Computed values

According to DFT (LDA), Cu$_{2}$HgSiS$_{4}$ [I$\bar{4}$2m, no. 121] (external pressure of 8 GPa) has a calculated band gap E$_{g}$ of 0.7 eV.
At the DD-PBE0 level, CO$_{2}$ [R$\bar{3}$m, no. 166] (external pressure of 0.5 GPa) shows a calculated band gap E$_{g}$ of 11.9 eV.
At the mTASK level, BaBi$_{2}$PdO$_{5}$ [P4/mbm, no. 127] shows a calculated band gap E$_{g}$ of 2.0 eV.
According to r2SCANh, ordered Hg$_{0.5}$Zn$_{0.5}$S$_{0.875}$Se$_{0.125}$ [P3m1, no. 156] has a calculated band gap E$_{g}$ of 1.0 eV.
Experiment gives In (I4/mmm) a band gap of 0 eV (a metal, no gap). At the HSE12 level, In [I4/mmm, no. 139] shows a calculated band gap E$_{g}$ of 0.0 eV.
According to DD-r2SCANH, half-Heusler TiPtGe [F-43m] has a calculated band gap E$_{g}$ of 1.4 eV.
According to HSE06@PBE, a nanosheet of BiSbS$_{3}$ has a calculated band gap E$_{g}$ of 1.3 eV.
According to BEEF-vdW, Mo$_{2}$W$_{2}$PdPt$_{7}$ [Pmm2, no. 25] (-0.75% equibiaxial strain in (001)) has a calculated band gap E$_{g}$ of 0.0 eV.